* SnGe3SSe3 [Pm], uniaxial ε_[001] = +3%, ε⊥ = 0: DFT (LDA) hole mass (harmonic mean over directions) 0.293 m_e, energy relative to the unstrained cell 4.400 meV/atom, uniaxial stress, positive in tension 1.976 GPa
* TaNbN2 [P-6], -2.4% biaxial strain parallel to (0001): DFT-PBE (remark: doubtful) energy relative to the unstrained cell 26.96 meV/atom
* trigonal caesium antimony bromide [P-3m1], under uniaxial strain of +2% in the [1-100] direction: MACE-MPA-0+D3(BJ) (machine-learned potential) lowest optical phonon at the zone centre (negative if imaginary) 15.40 cm⁻¹
* Bi2SSeTe, sheet, -0.75% biaxial strain in its plane: DFT-PBEsol mean distance to the nearest neighbour 2.872 Å, height between the outermost atoms 7.194 Å, shortest distance from Te to its first shell of neighbours 3.200 Å, longest distance from Te to its first shell of neighbours 3.200 Å
* BaCa2PAs [P4mm]: DFT-PBE volume 36.7 Å³ per atom
* B2 MnRh: DFT-PBE magnetic moment 2.04 μB per atom
* dibismuth tritelluride (Bi2Te3) [Pnma]: DFT-PBE hole mass (harmonic mean over directions) 0.284 m_e; vs observed: Bi2Te3 (R-3m): hole mass 0.21 m_e (300 K)
* Mg5LaY4 [P4/mmm], under uniaxial strain of -0.5% in the [100] direction: DFT-PBE volume 28.1 Å³ per atom